First-principles data

B2 LaIn (element: H) was studied in r²SCAN, where its mean binding energy of H in the voids equals 0.40 eV per atom, its swelling on filling with H equals 17.0 % and its energy above rivals once filled with H equals 134 meV per atom.
Li2Cu3Al (P4/mmm) (element: H) was studied in r²SCAN, where its mean binding energy of H in the voids equals 0.53 eV per atom, its swelling on filling with H equals 1.9 %, its H atoms taken up per formula unit equals 1, its energy above rivals once filled with H equals 131 meV per atom and its size of the change of volume for each H atom added equals 1.4 Å³.
Within r²SCAN, HoRhIn (P-62m) (remark: 4f levels left out) is found to have a mean binding energy of H in the voids of 0.61 eV per atom, a swelling on filling with H of 2.0 %, a H atoms taken up per formula unit of 0.67, an energy above rivals once filled with H of -10 meV per atom and a mean binding energy of the H that fills it of 0.61 eV.
Within r²SCAN, LuNi4B (P6/mmm) is found to have a mean binding energy of H in the voids of 0.20 eV per atom, a swelling on filling with H of 1.5 %, a H atoms taken up per formula unit of 0.5, an energy above rivals once filled with H of 7 meV per atom and a mean binding energy of the H that fills it of 0.20 eV.